First-principles data

DFT-HSE06 run on α-quartz SiO2 (space group P3_221, no. 154), substitutional Mg on the Si site paired with substitutional Al on the Si site, lowest formation energy configuration for each q (remark: the pair may not be bound; the supercell may bias an open shell's anisotropy; not checked against measurements) finished: slope of defect formation energy vs. (001) biaxial tensile strain, charge state -2, Fermi level at VBM = -119 meV/%, minimum ∂E_form/∂ε over orientations, uniaxial tension along [100] with lateral relaxation, charge state -2, Fermi level at E_v = -80 meV/%, maximum strain derivative of the defect formation energy over orientations, uniaxial tension along [100], charge state -2, Fermi level at the VBM = -31 meV/%
rev-vdW-DF2 run on reaction SiHCl3* → SiHCl2* + Cl* on Si-terminated PtSi(011) (axes b < a < c) precovered with 3.8 PF3 per nm², supercell area of 1.58 nm² (remark: the layer has a lower arrangement that the search missed; the barrier may be too high, as the path starts above the reactants' lowest state; the layer rearranges into a higher form than its reference, and a lower one may exist; the saddle is mainly another motion than the bond's breaking) finished: stretched Si-Cl bond length in the TS geometry (bond breaking) = 2.11 Å, ν_imag of the transition state (magnitude, slab frozen) = 104 cm⁻¹, Q_ads^TS (Bader, net) = -0.23 e, ΔZPE‡ (forward) = -0.02 eV
ωB97M-V//ωB97X-D3(BJ) run on reaction AlH(CH3)2 + (CH3)2NNH2 → AlH(CH3N(CH3)NH)(CH3) + CH4 in the gas phase finished: enthalpy of reaction at 298 K = -111.3 kJ mol⁻¹, reaction Gibbs energy Δ_rG at 100 °C and 1 bar = -93.7 kJ mol⁻¹, reaction Gibbs energy Δ_rG at 200 °C and 1 bar = -89.3 kJ mol⁻¹, reaction Gibbs energy Δ_rG at 300 °C and 1 bar = -84.9 kJ mol⁻¹, reaction Gibbs energy Δ_rG at 400 °C and 1 bar = -80.6 kJ mol⁻¹
spin-polarized r2SCAN+rVV10 on geometries relaxed without spin run on MFM capacitor at 0 V (ferroelectric: tetragonal P4mm KNbO3 (001), both electrodes: Ag (001)), 17 cation planes thick, ending in NbO2, fcc Ag strained to fit the film, started as one domain, polarity named as it started (remark: the same calculation in HSE06 missed its lab check; the film split into two opposed domains, so its polarization and field are only means; sensitive to the k-mesh; carriers spilled into the film in r2SCAN+rVV10, so barriers and fields reflect a pinned band edge, not the interface; rough, as the potential in the film isn't linear) finished: Schottky barrier for electrons Φ_Bn (P away from the contact) = -0.48 eV, conduction-band offset from the electrode Fermi level (P toward the interface) = -0.41 eV, depth of the valence-band maximum below the electrode Fermi level (P away from the interface) = 2.42 eV, φ_Bp at the interface where P points from the film into the electrode = 2.36 eV